wurtzite gallium nitride, Ca_Ga, charge 0, spin 1/2, about Cs symmetry, nucleus: Ga with 4 N at 1.93 to 1.95 Å, 3.38 Å from the atom with the most spin by r2SCAN on HSE06 geometries (remark: the isotropic part lacks core polarization; in a test radical the isotropic part was over 25% off the all-electron value) => isotropic hf interaction constant a of ⁶⁹Ga -16.5 MHz, anisotropic part (A∥ − a_iso)/2 of the ⁶⁹Ga hyperfine interaction 0.57 MHz
beta-Ga2O3 in C2/m, Tc on Ga's site, charge +2, spin 1, on the Ga site with 6 O at a mean 2.00 Å, about C1 symmetry, nucleus: Ga with 4 O at 1.82 to 1.87 Å, 3.39 Å from the atom with the most spin by HSE06 (remark: the isotropic part lacks core polarization) => isotropic hf interaction constant a of ⁶⁹Ga 20.2 MHz, anisotropic part (A∥ − a_iso)/2 of the ⁶⁹Ga hyperfine interaction 1.97 MHz